Calculated properties

a freestanding ZrO₂ membrane with (010) faces and 4 cation layers, derived from the polar oIII polymorph (Pca2_1) (polar axis [001], H₂O-covered surfaces (2 H₂O/27 Å² each)) was studied in r²SCAN+rVV10 (remark: not checked against measurements; it may have no barrier to the lower form; only metastable), where its interlayer spacing between cation layers 1 and 2 (numbered from the surface, averaged over both faces) equals 2.321 Å and its interlayer spacing between cation layers 2 and 3 (numbered from the surface, averaged over both faces) equals 2.704 Å.